Q: What does HISS give for monoclinic Zn3CdSe2Te2 [No. 8]?
A: The computed VBM–CBM gap is 1.85 eV.

Q: What does MACE-MPA-0 (machine-learned potential) give for Sc6N5 [C2/m]?
A: The GH is 119.0 GPa, the aggregate Young's modulus Y (VRH) is 281.8 GPa, the Hill-averaged Poisson ratio is 0.184, the aggregate compressional wave velocity VP is 8.715 km/s, the transverse sound velocity vt of the polycrystalline aggregate is 5.423 km/s and the Debye temperature from elastic constants is 763.1 K.

Q: What does PBEsol+SOC give for tetragonal InPd2Ce2 [No. 127] (remark: doubtful)?
A: The net magnetization is 0.01 μB/atom.

Task: estimate the r2SCAN+rVV10 result for a neutral H interstitial in Hf3Zr2C5 [I4/mmm] (50-atom cell).
Answer: density of states N(E) averaged over approximately EF ± 0.4 eV 0.131 states/eV per atom

Q: What does r2SCAN+rVV10 give for BaRhBiO6 [P312]?
A: The computed largest gap near EF is 1.147 eV and the computed ε(lowest unoccupied) − ε(highest occupied) is 0.062 eV.

Task: estimate the PET-OMat-S (machine-learned potential) result for Co2Pt2PdNi [P4mm].
Answer: elastic constant C44 109.7 GPa and Hill-averaged Poisson ratio 0.275

Q: What does r2SCAN meta-GGA give for a (11-20) slab of trigonal Ni3Ti2Si4 [No. 164] (thickness t = 7.6 Å)?
A: The work function Φ is 4.47 eV.

Task: estimate the GGA-PBEsol result for tetragonal Sn2CoRhSr [No. 129].
Answer: V/N 20.6 A^3/atom